Computed values

Crystal	Space group	System	Theory	Result
Hf3Rh2In3	P31m	Zn_In defect, 1 of 18 replaced	r2SCAN+SOC	D(E) averaged from about 0.4 eV below to about 0.4 eV above E_F 0.427 states/eV per atom
ordered Hf0.25Ti0.75O2	Cm	v_O× defect (site 5 of 8), simulation box of 36 atoms	DD-RSH-CAM	theoretical width of the largest electronic gap close to E_F 3.194 eV; theoretical E_LUMO − E_HOMO 1.675 eV
Ti2Bi	I4/mmm	-	DFT (LDA)	D(E) averaged from about 0.2 eV below to about 0.2 eV above E_F 1.272 states/eV per atom
La4Ag3Cu(110) surface	P4/mmm	13.1 Å thick film	DFT (PBEsol)	E_surf 0.8 J/m2